Computed values

When the reaction Si-O + H2O → Si-OH + H-O of one molecule with one Si-O bond in amorphous Si4O5N2 network (at the TS for a typical Si–O bond with length 1.62 Å and Si–O–Si angle 124°, attacked Si having 3 O and 1 N neighbors, leaving O having 2 Si) is calculated with r2SCAN+rVV10 (remark: a learned potential made the glass; the attacked bond doesn't fully break; a higher saddle may lie on the way), the net Bader charge of the silicon atom under attack is 3.24 e, the atoms-in-molecules (AIM) net charge of the leaving oxygen is -1.54 e, the partial charge (Bader) on the molecule's O is -1.45 e and the Bader charge of the transferred hydrogen is 0.69 e.

We ran DD-r2SCAN on phosphorus substituting for silicon (PSi) in hafnon (hafnium silicate) (total spin moment of 0 μB in the -1 charge state and 1 μB in the -2 charge state) (remark: it has rearranged away from the named sites; one charge is never the lowest (negative U); from an extrapolated curve; such values missed their lab check) and found that its lattice relaxation energy in charge state -2, starting from the relaxed structure of charge state -1 is 2.28 eV and its Huang–Rhys factor in charge state -2, starting from the geometry of charge state -1 is 51.

When the aqueous-phase reaction between H2O and Ge(OH)3(NHGe(OH)3) producing Ge(OH)3(NH2) and Ge(OH)4 (undissociated solutes at 1 mol L⁻¹ in pure water, no explicit solvent molecules) is calculated with ωB97M-V/C-PCM//B3LYP-D4 (remark: checked against only a few measurements), the reaction free energy at 25 °C is -23.0 kJ/mol.

We ran r2SCAN+rVV10 on r2SCAN geometries on the recoil ejection of CH3 from the surface of α-cristobalite SiO2(101) with 4.9 Si-CH3 per nm² (1.63 nm² cell, 0 K, initial velocity along the outward normal given to the whole CH3 unit, which is anchored by 1 C-Si bond and whose C sits 0.70 Å below the top atom) (remark: not checked against measurements) and found that its unrelaxed removal energy of neutral CH3 (all atoms fixed) is 4.60 eV.

We ran HSE06 on r2SCAN geometries on a Zn atom (bonded to 4 O at 1.89 to 2.22 Å) in amorphous InGaZnO4 quenched at 270 K/ps (quenched sample no. 5, free of defects) (remark: such values missed their lab check; a learned potential made the glass) and found that its nuclear quadrupole coupling constant C_Q of ⁶⁷Zn is 42.9 MHz.

We ran hybrid DFT (HSE06) on MoP2 [Cmc21] (r2SCAN structure, axes a < c < b) and found that its ballistic-limit conductance per cross-sectional area, current crossing the (001) plane is 0.134 ×10¹⁵ S/m², its ballistic-limit conductance per cross-sectional area, current crossing the (100) plane is 0.116 ×10¹⁵ S/m², its ballistic-limit conductance per cross-sectional area, current crossing the (010) plane is 0.0614 ×10¹⁵ S/m², its ballistic-limit conductance per cross-sectional area, current crossing the (110) plane is 0.113 ×10¹⁵ S/m², its ballistic-limit conductance per cross-sectional area, current crossing the (101) plane is 0.120 ×10¹⁵ S/m² and its ballistic-limit conductance per cross-sectional area, current crossing the (011) plane is 0.128 ×10¹⁵ S/m².

We ran r2SCAN+SOC on LuRuGe [Pnma, orthorhombic] (relaxed using the r2SCAN functional, b the shortest axis and c the longest) and found that its ballistic-limit conductance per cross-sectional area, current crossing the (111) plane is 0.553 ×10¹⁵ S/m².

When an O atom (neighbours Ga at 1.80 Å (which has 3 O), Zn at 1.92 Å (4 O), Ga at 1.95 Å (5 O); 2.48 Å from the defect) at an O vacancy (charge +1; the missing O was bonded to 2 In, 1 Ga and 1 Zn; nearest metals In at 1.7 Å, Ga at 1.8 Å, Zn at 2.6 Å, In at 2.6 Å and Ga at 3.7 Å) in amorphous oxide with a metal composition of In:Ga:Zn = 1:3:2 is calculated with HSE06 on r2SCAN geometries (remark: not checked against measurements; a learned potential made the glass; this form is never the stable one in HSE06), the A_iso(¹⁷O) is -18.0 MHz, the principal ¹⁷O hyperfine coupling constant of smallest magnitude is -5.2 MHz, the principal value of A(¹⁷O) with the second-largest magnitude is -5.6 MHz and the ¹⁷O hyperfine tensor eigenvalue of greatest magnitude is -43.2 MHz.

When cleavage fracture on a (111) plane decorated with Au_Al substitutional defects in aluminum (Al) [Fm-3m, cubic] (1 Au per 4 primitive in-plane unit cells (planar density 3.63 × 10¹⁴ cm⁻²), electrically neutral cell, fracture plane between layers initially 2.30 Å apart) is calculated with RPBE on rescaled r2SCAN geometries (remark: the same calculation in r2SCAN missed its lab check), the segregation energy per Au atom from the bulk to the relaxed fracture surface (negative for an embrittler) is -0.27 eV and the relative change in relaxed W_sep vs. the pure crystal is -10.0 %.

We ran B2GP-PLYP-D3(BJ)//ωB97X-D3(BJ) on the gas-phase dissociation Hdmae → (CH3)2NCH2CH2 + OH (parent molecule: 2-dimethylaminoethanol) (remark: not checked against measurements) and found that its bond dissociation energy (BDE) at 0 K is 3.97 eV.

When an In atom (bonded to 6 O; to 5 O without the defect; 1.86 Å from the defect) at an O vacancy (charge +2; the missing O was bonded to 3 In and 1 Zn; nearest metals Zn at 1.9 Å, In at 1.9 Å, In at 2.6 Å, In at 2.9 Å and In at 3.0 Å) in amorphous oxide with a metal composition of In:Ga:Zn = 3:1:2 is calculated with LAK on r2SCAN geometries (remark: such values missed their lab check, which had only other elements; a learned potential made the glass), the quadrupole coupling constant C_Q of ¹¹⁵In is 181 MHz.

When the gas-phase dissociation SiH(OEt)3 → SiH(OEt)2 + OEt is calculated with B2GP-PLYP-D3(BJ)//ωB97X-D3(BJ) (remark: not checked against measurements; a structure keeps a stray imaginary mode), the bond dissociation energy (BDE) at 0 K is 5.20 eV.

We ran r2SCAN+rVV10 + harmonic transition-state theory on rescaled rev-vdW-DF2 geometries and vibrations on B diffusion into the Ni/Si-terminated NiSi(111) surface (axes b < a < c, 1.3 B atoms/nm², from its most stable site on the surface to that up to 2.15 Å deep) (remark: not checked against measurements) and found that its base-10 logarithm of the rate constant in s⁻¹ at 200 °C is 1.5, its base-10 logarithm of the rate constant in s⁻¹ at 300 °C is 3.5 and its base-10 logarithm of the rate constant in s⁻¹ at 400 °C is 4.9.

We ran r2SCAN+rVV10 on the reaction PH2C(CH3)3(g) → PHC(CH3)3* + H* (dissociative adsorption) at the two atoms of one dimer (bare Ge and bare Ge) on otherwise H-terminated Ge(001)-(2×1) (2.56 nm² supercell) and found that its transition-state interatomic distance of the P–Ge bond made in the reaction is 2.33 angstrom, its transition-state interatomic distance of the H–Ge bond made in the reaction is 1.99 angstrom, its transition-state interatomic distance of the P–H bond broken in the reaction is 1.63 angstrom and its minimum possible magnitude of the imaginary frequency at the saddle point is 768 cm-1.

We ran transition-state theory on r2SCAN+rVV10 on the reaction SiCl3CH3(g) → SiCl2CH3* + Cl* (dissociative adsorption; SiCl2CH3 goes to the C atom and Cl to the Si atom) at an atom of a step's edge and a top atom bonded to it (bare C and bare Si) on otherwise H-covered 4H-SiC(0001) with bilayer steps (2.62 nm² cell) (remark: this method missed its lab check on barriers) and found that its lg(r/s⁻¹) per free surface site, gas → TS, 1 Torr, 1100 °C is 1.3, its lg(r/s⁻¹) per free surface site, gas → TS, 1 Torr, 1350 °C is 1.3, its lg(r/s⁻¹) per free surface site, gas → TS, 1 Torr, 1600 °C is 1.3, its log10 k (s⁻¹) for barrier crossing from the adsorbed state, 1100 °C is 10.5, its log10 k (s⁻¹) for barrier crossing from the adsorbed state, 1350 °C is 10.7 and its log10 k (s⁻¹) for barrier crossing from the adsorbed state, 1600 °C is 10.8.

When polar orthorhombic (Pca21) ZrO2 with Si on 6.25% of the cation sites ((111) film at 0% biaxial strain, one quasi-random Zr30Si2O64 cell, uniform polarization reversal through the tetragonal structure) is calculated with r2SCAN+rVV10 (remark: not checked against measurements; the reversed state isn't stable), the activation energy to reach the tetragonal phase is 6.3 meV per formula unit.

We ran HSE06 on r2SCAN geometries on a Zn atom (bonded to 5 O; 3.28 Å from the defect) at an O vacancy holding one H (charge +1; as H on metal; the missing O was bonded to 2 In and 2 Zn; nearest metals Zn at 1.9 Å, In at 2.1 Å, In at 2.5 Å, Zn at 3.0 Å and Ga at 3.4 Å) in amorphous oxide with a metal composition of In:Ga:Zn = 1:1:2 (remark: such values missed their lab check; a learned potential made the glass) and found that its nuclear quadrupole coupling constant C_Q of ⁶⁷Zn is -28.8 MHz.

When a freestanding (110) thin film (t = 0.21 nm) of rhodium aluminide (RhAl) [Pm-3m, cubic] (1 ML, T = 300 K, I ∥ [001]) is calculated with RPBE on rescaled r2SCAN geometries (remark: not checked against measurements), the ballistic-limit G/W (chemical potential shift Δμ = -0.2 eV) is 3.97 G₀/nm, the ballistic-limit G/W (chemical potential shift Δμ = -0.1 eV) is 3.91 G₀/nm, the ballistic-limit G/W (chemical potential shift Δμ = +0.1 eV) is 3.47 G₀/nm and the ballistic-limit G/W (chemical potential shift Δμ = +0.2 eV) is 2.82 G₀/nm.

We ran ωB97M(2)//PBE0-D3(BJ) on the gas-phase reaction HiPr-amd → CH3CH(CH3)NHC(CH3)NH + CH3CHCH2 (HiPr-amd: N,N'-diisopropylacetamidine) (remark: not checked against measurements) and found that its heat of reaction, ΔH, at 298 K is 76.5 kJ/mol.

We ran DFT (PBEsol) on wurtzite Ga0.75Sc0.25N alloyed with In at 12.5% of the cation sites (0 GPa, Ga30Sc12In6N48 quasirandom supercell, single configuration) (remark: not checked against measurements) and found that its longitudinal wave velocity along the c axis at constant electric displacement is 6.84 km/s.

We ran DLPNO-CCSD(T)/CBS//B3LYP-D4 plus ωB97M-V/SMD solvation on the aqueous cleavage of the Si-Si bond of Si(SiH3)(PH2)(OH)-SiH3 (a cluster model of silicon with phosphorus) by water (associative reaction in pure water with 3 more waters included explicitly) (remark: this method missed its lab check) and found that its ΔG‡ at 25 °C (maximum rise in G from the reactants or any prior minimum) is 122.5 kJ/mol and its common logarithm of the transition-state theory (TST) rate per bond per second in pure water at 25 °C is -8.7.

We ran HSE06//r2SCAN+rVV10 on the reaction O(surface) + 2 HF(g) → 2 F(surface) + H2O(g) on initially bare wurtzite ZnO(10-10) with 1.5 × 10¹⁴ O cm⁻² each replaced by 2 F (1.34 nm² supercell) (remark: not checked against measurements) and found that its mean ΔE_rxn from zero up to this coverage is -1.60 eV and its mean differential reaction energy over the coverage step from 0.7 per nm² to this coverage is -1.67 eV.

When the reaction O-H* + O-ZnEt* → (O)2Zn* + C2H6 (later ligand exchange; following O-H* + ZnEt2 → O-ZnEt* + C2H6; the grafted Zn is bonded to one O and two OH of the surface) on hydroxylated alpha-Al2O3 (0001) surface with 15.3 bridging OH groups per square nanometre (1.37 nm² supercell) is calculated with RPBE//r2SCAN+rVV10 (remark: r2SCAN+rVV10 missed its lab check on barriers), the activation energy is 1.70 eV and the backward barrier from the adsorbed products is 1.32 eV.

We ran HSE06 on r2SCAN geometries on an O atom (neighbours Ga at 1.87 Å (which has 4 O), Ga at 1.95 Å (6 O), Zn at 2.06 Å (4 O), Zn at 2.08 Å (4 O); 3.28 Å from the defect) at an O vacancy (charge +1; the missing O was bonded to 2 Ga and 1 Zn; nearest metals Zn at 1.8 Å, Ga at 1.9 Å, Ga at 2.3 Å, Zn at 2.8 Å and Ga at 3.4 Å) in Ga-Zn-O in the amorphous phase (Ga:Zn at. ratio 1:2) (remark: a learned potential made the glass; it may ionize in a larger cell; this form is never the stable one in HSE06) and found that its s-projected atomic spin population (PAW sphere) is 0.005 electrons and its p-orbital spin population in the atom's PAW sphere is 0.031 electrons.